Al at the coincidence boundary between Cu (001) and TiN (001), most favorable segregation site, 1 solute per 0.83 nm², supercell with 13:9 surface cells, rotation angle 33.7°, in-plane strains in TiN of 1.5% and 1.5%
functional: r²SCAN
remark: an idealized interface, with no sites tried inside the TiN
shortest Al-Cu distance from the solute: 2.48 Å
Bader charge of the Al solute: 1.58 e
Voronoi volume of the Al solute: 13.6 Å³

alpha-quartz SiO2 in P3221, B on Si's site next to interstitial H, charge -1, spin 1/2, about C1 symmetry, nucleus: O with 1 B at 1.47 Å and 1 Si at 1.58 Å, 2.35 Å from the atom with the most spin
functional: HSE
remark: this charge is never the stable one
net p spin on the atom (in its PAW sphere): 0.027 electrons

Si(111) with a monolayer of F (one on each outermost Si atom), etch step (*Si)2SiF2 + H2O(g) → (*Si)SiF2(OH) + *SiH (H2O breaking the Si-Si back bond; once the site has reacted with 1 F2), cell area 1.15 nm²
functional: r²SCAN+rVV10
remark: an adsorbed atom starts beneath the surface; other bonds change too
length of the new Si-O bond in the product: 1.62 Å
length of the new Si-H bond in the product: 1.46 Å

splitting of chemisorbed Si3H8 into adsorbed SiH3SiHSiH3 and a hydrogen adatom on Si-terminated C54-type TiSi2(111)
functional: RPBE//rev-vdW-DF2
remark: not checked against measurements
reaction energy (each species adsorbed separately): -0.49 eV

freestanding (100)-oriented film of rocksalt MgO (Fm-3m, 8 cation layers thick), 2×2 slab, coverage of 4 HF per 35 Å² on each face
functional: r²SCAN on r²SCAN+rVV10 geometries
remark: not checked against measurements; it may have no barrier to the lower form; sensitive to the arrangement of H; only metastable
magnitude of the difference between its faces' vacuum levels: 2.38 eV

gas-phase ion-pair formation e⁻ + Ta(NEt)Br3 → Ta(NEt)Br2⁺ + Br⁻ + e⁻
functional: PBE0-D3(BJ)//ωB97X-D3(BJ)
remark: not checked against measurements
thermochemical threshold energy at 0 K: 8.56 eV

the gas-phase reaction Zr(NHiPr)(NMe2)3 → Zr(NH2)(NMe2)3 + propene
functional: ωB97M-V//PBE0-D3(BJ)
remark: not checked against measurements
reaction enthalpy at 298 K: 69.5 kJ/mol
Gibbs energy of reaction at 298 K and 1 bar: 10 kJ/mol
Gibbs energy of reaction at 500 K and 1 bar: -32 kJ/mol
Gibbs energy of reaction at 700 K and 1 bar: -74 kJ/mol

low-density non-crystalline InGaZnO4 (mass density 5.53 g/cm³), O atom (neighbours Ga at 1.82 Å (which has 4 O), Ga at 1.89 Å (4 O), In at 2.18 Å (6 O); 2.99 Å from the defect) at an O vacancy holding one H (charge +1; as H on metal; the missing O was bonded to 1 Ga and 2 Zn; nearest metals Ga at 1.7 Å, Zn at 2.0 Å, Ga at 3.0 Å, Zn at 3.1 Å and Ga at 3.7 Å)
functional: LAK on r²SCAN geometries
remark: such values missed their lab check; a learned potential made the glass
quadrupole coupling C_Q of ¹⁷O: 4.48 MHz
field-gradient asymmetry η: 0.47

CsCl-type NiAl Σ19 (116)[1-10] symmetric tilt grain boundary
functional: RPBE
remark: not checked against measurements
grain boundary energy: 0.944 J/m²

wurtzite Zn0.67Mg0.33O with Sr on 4.17% of the cation sites, stress-free, one quasi-random Zn30Mg16Sr2O48 cell
functional: r²SCAN
remark: not checked against measurements
electromechanical coupling kt²: 13.3 %

amorphous In-Ga-Zn oxide (In:Ga:Zn = 4:1:1), O atom (bonded to 4 In at 2.10 to 2.31 Å), defect-free, quenched sample 2
functional: r²SCAN
remark: such values missed their lab check; a learned potential made the glass; the sign means little, as η is near 1
quadrupole coupling C_Q of ¹⁷O: -2.38 MHz
field-gradient asymmetry η: 0.93

two layers of pseudomorphic Ta on Mo(110)
functional: r²SCAN+rVV10
remark: the added element's arrangement is assumed
work function: 5.2 eV

Zr in place of Hf at the 180° domain wall on (010) in polar orthorhombic (Pca21) Hf0.5Zr0.5O2, with the tetragonal pattern kept and the polar layers in register, cations ordered in planes that alternate along c, at +1% biaxial strain across the polar axis, charge 0, defect at (0, 0, 0) of the non-polar parent's cell, one defect per 53 Å² of wall, wall moving with oxygen staying in its cation tetrahedron
functional: LDA on r²SCAN+rVV10 geometries
remark: not checked against measurements
barrier for the wall to step through the defect (easier direction): 0.102 eV
barrier for the wall to step through the defect (harder direction): 0.129 eV
highest overall climb for the wall to pass the defect (easier direction): 0.156 eV
highest overall climb for the wall to pass the defect (harder direction): 0.162 eV
barrier for the same area of wall without the defect: 0.138 eV

gold in Fm-3m, no. 225, Pd_Au at the (111) intrinsic stacking fault
functional: r²SCAN (VASP)
relaxation volume (far from the fault): -2.8 Å³

the intermediate in the aqueous cleavage of the Si-O bond of Si(OH)2F-OSiH3 (a cluster model of SiO2) by OH⁻, 1 further explicit water, etchant at 1 mol/L, associative path; at this point: adduct
functional: B3LYP-D4/C-PCM
Si-O distance (bond to the leaving group): 1.747 Å

monoclinic zirconia in P2_1/c, no. 14, C_O-C_O associate, charge +2, at a 3-fold site of O, C1 symmetry, local vibrational mode: the only one, mainly a stretch of C-C
functional: r²SCAN
remark: its lab check passed, but had no case like this; the structure may be metastable in r2SCAN
isotope shift of the harmonic wavenumber (¹³C in place of ¹²C at both of the defect's C): -75.3 cm-1

isolated Zn atom dissolved in sp²-bonded a-BN, charge +2, Fermi level at the gap centre, ⟨lowest-energy site⟩ averaged over the simulation cells
functional: r²SCAN+rVV10 on r²SCAN geometries
remark: not checked against measurements; the glass is a bond-switching model; the glass settled further in some cells
solution energy (against bulk Zn): 1.55 eV
solution energy (against a free Zn atom): -0.13 eV

the asymmetric 34.3° tilt grain boundary about [110], (-6 6 5)/(1 -1 -3) in fcc Cu
functional: RPBE
remark: not checked against measurements; may depend on the cell's size
grain boundary energy: 0.64 J/m²

m-hafnium oxide, Ru_i center, charge +2, spin 1, about Ci symmetry, nucleus: Ru with 4 O at 2.00 Å and 2 Hf at 2.56 to 2.57 Å, part of the defect and with the most spin
functional: r²SCAN on HSE06 geometries
remark: the ground state is unsure
net spin on the atom (in its Voronoi cell): 1.592 electrons

amorphous In-Ga-Zn oxide (In:Ga:Zn = 2:1:2), O atom (bonded to 1 In, 1 Ga and 1 Zn; 2.37 Å from the defect) at an O vacancy holding two H (charge 0; as two H on metals; the missing O was bonded to 1 In, 1 Ga and 2 Zn; nearest metals Zn at 2.0 Å, Zn at 2.0 Å, Ga at 2.5 Å, In at 2.8 Å and Zn at 3.1 Å)
functional: r²SCAN
remark: such values missed their lab check; a learned potential made the glass; includes a lasting rearrangement of the glass
quadrupole coupling C_Q of ¹⁷O: 5.44 MHz
field-gradient asymmetry η: 0.01

bare α-Al2O3(0001), ordered monolayer of the thiol C2H6S (R-SH → RS* + H*, R = ethyl, H* on a surface anion), 2.56 molecules per nm², 1 per cell
functional: BEEF-vdW on rev-vdW-DF2 geometries
remark: not checked against measurements
reaction energy per molecule (from the uncoated surface and the gas, negative if favourable): -1.41 eV

the reaction CH3C* → CH3* + C* on Si-terminated Mo3Si(110)
functional: r²SCAN+rVV10//rev-vdW-DF2
remark: not checked against measurements
reaction energy (each species adsorbed separately): 0.78 eV

bare W(110) surface, reaction HfCp(NMe2)3 → C11H22HfN3* + H* (by C-H scission; HfCp(NMe2)3 = (cyclopentadienyl)tris(dimethylamido)hafnium) at a full inhibitor layer of N,N-dimethylaniline (bound by PhNMe2 → C8H10N* + ½ H2; 2.0 per nm²), less one molecule per cell,, 10 Pa gas pressure, 1.48 nm² cell
functional: transition-state theory on optB88-vdW//r²SCAN+rVV10
remark: not checked against measurements; with estimated vibrations
Arrhenius activation energy of the reaction from the adsorbed state (250 °C): 0.44 eV
log10 of the rate constant of the reaction from the adsorbed state in s⁻¹ (250 °C): 8.9
log10 of the reverse rate constant in s⁻¹ (250 °C): 1.7
log10 of the reaction probability per collision (250 °C): 0.0

otherwise H-passivated 4H-SiC(0001) surface with bilayer-high steps, reaction H2(g) + Cl* → H* + HCl(g) (exchange with a surface group; the two bonds swap partners) at a surface C atom at a step's edge, co-adsorbed H on an adjacent C, slab supercell with 2.62 nm² surface area per side
functional: r²SCAN+rVV10
remark: not checked against measurements; other bonds change too
reaction energy (from the separated reactants to the separated products): -1.20 eV
reaction energy (from the separated reactants to the adsorbed products, before desorption): -1.40 eV
desorption energy of the gaseous product: 0.20 eV

rutile TiO2 with 1 Al for Ti and 1 F for O in 8 formula units, lowest arrangement found, (101) film clamped to the lattice of RuO2, space group P1
functional: DD-PBE0 on r²SCAN+rVV10 geometries
remark: not checked against measurements; for one orientation of the dopants
calculated band gap: 3.5 eV

PH3 adsorbed on bare rutile SnO2(110), coverage 0.78 per nm², intact
functional: r²SCAN+rVV10
remark: not checked against measurements; electrons probably enter the slab's conduction band, so it's sensitive to the cell and method; a lower structure may have been missed; depends on the slab's thickness
adsorption energy (negative if bound): -1.00 eV

gas-phase dissociative ionization e⁻ + MgMe(OH) → MgMe + OH⁺ + 2 e⁻
functional: CCSD(T)//ωB97X-D3(BJ)
remark: not checked against measurements
thermochemical threshold energy at 0 K: 17.76 eV

the gas-phase reaction Co(tBu-dad)2 → Co(tBu-dad) + tBu-dad, tBu-dad: 1,4-di-tert-butyl-1,4-diazabutadiene
functional: a collision-limit estimate on ωB97M-V//PBE0-D3(BJ)
remark: not checked against measurements; spin-contaminated; a ground state's spin is unsure
log10 of an upper bound on the high-pressure rate constant in s⁻¹ (200 °C): -14.8
log10 of an upper bound on the high-pressure rate constant in s⁻¹ (300 °C): -8.5
log10 of an upper bound on the high-pressure rate constant in s⁻¹ (400 °C): -4.1

amorphous In-Ga oxide (In:Ga = 1:1), O atom (bonded to 2 In and 1 Ga at 1.84 to 2.10 Å), defect-free, quenched sample 3
functional: LAK on r²SCAN geometries
remark: such values missed their lab check; a learned potential made the glass
quadrupole coupling C_Q of ¹⁷O: 4.96 MHz

β-silicon nitride in P6_3/m, no. 176, O_N-C_N associate, ground-state configuration in each charge state
functional: DD-r²SCAN
remark: the pair may not be bound; the supercell may bias an open shell's anisotropy; not checked against measurements
slope of the formation energy with tensile biaxial strain in the (001) plane (charge +1, Fermi level at the valence band top): -50 meV/%
slope of the formation energy with tensile strain under uniaxial stress along [100] (charge +1, Fermi level at the valence band top, minimum over orientations): -31 meV/%
slope of the formation energy with tensile strain under uniaxial stress along [100] (charge +1, Fermi level at the valence band top, maximum over orientations): 7 meV/%

AlH3(N(CH3)3) adsorbed on Co(0001)
functional: RPBE//rev-vdW-DF2
remark: the same calculation in rev-vdW-DF2 missed its lab check on binding energies
harmonic free energy of adsorption at 10 Pa (200 °C): -0.39 eV
harmonic free energy of adsorption at 10 Pa (300 °C): -0.13 eV
harmonic free energy of adsorption at 10 Pa (400 °C): 0.13 eV

V_OH defect (one H inside an O vacancy) in a-In-Ga-Zn-O with In:Ga:Zn = 4:2:3, mean across sites
functional: HSE06 (relaxed in HSE06)
remark: a learned potential made the glass; not checked against measurements; in r2SCAN it would probably ionise first at some sites
lowest single-hop barrier (charge +1, from H on metal to a hydroxyl): 1.21 eV
lowest single-hop barrier (charge +1, H moves among the metals): 1.77 eV